DFT results

TlInH₂S₂ [P-1] | DFT (LDA) (remark: doubtful: it includes the strain energy of another functional's geometry) | enthalpy of mixing ΔH_mix from the P-1 end members InHS and TlHS -15.80 meV per atom